First-principles data

Q: What does HSE06 give for polar o-HfO₂ co-doped on the cation sublattice with Sr (6.25%) and Nb (12.5%) (stress-free, one quasi-random Hf26Nb4Sr2O64 cell, single domain, axis 1 the long one and 3 along the polarization as counted from fluorite) (remark: not checked against measurements)?
A: The elastic constant C44 is 84 GPa, the elastic constant C55 is 64 GPa and the elastic constant C66 is 107 GPa.

Task: estimate the LDA result for polar o-Hf₀.₅Zr₀.₅O₂ co-doped on the cation sublattice with Ga (6.25%) and P (6.25%) (stress-free, one quasi-random Hf14Zr14Ga2P2O64 cell, single domain, axis 1 the long one and 3 along the polarization as counted from fluorite) (remark: not checked against measurements).
Answer: elastic constant C44 76 GPa, elastic constant C55 74 GPa and elastic constant C66 90 GPa

Q: What does r2SCAN give for polar o-Hf₀.₅Zr₀.₅O₂ co-doped on the cation sublattice with Sc (9.38%) and P (9.38%) (stress-free, one quasi-random Hf13Zr13Sc3P3O64 cell, single domain, axis 1 the long one and 3 along the polarization as counted from fluorite) (remark: not checked against measurements)?
A: The elastic constant C44 is 68 GPa, the elastic constant C55 is 48 GPa and the elastic constant C66 is 74 GPa.

Task: estimate the PBEsol result for polar o-Hf₀.₅Zr₀.₅O₂ co-doped on the cation sublattice with Sc (12.5%) and W (6.25%) (stress-free, one quasi-random Hf13Zr13Sc4W2O64 cell, single domain, axis 1 the long one and 3 along the polarization as counted from fluorite) (remark: not checked against measurements).
Answer: elastic constant C44 81 GPa, elastic constant C55 76 GPa and elastic constant C66 113 GPa

Q: What does PBEsol give for the polar Pca2₁ phase of HfO₂ with 12.5 cat.% Gd and compensating vacancies on 3.12% of O sites ((111) film at 0% biaxial strain, one quasi-random Hf28Gd4O62 cell, single domain, axis 1 the long one and 3 along the polarization as counted from fluorite) (remark: not checked against measurements)?
A: The elastic constant C44 is 74 GPa, the elastic constant C55 is 53 GPa and the elastic constant C66 is 99 GPa.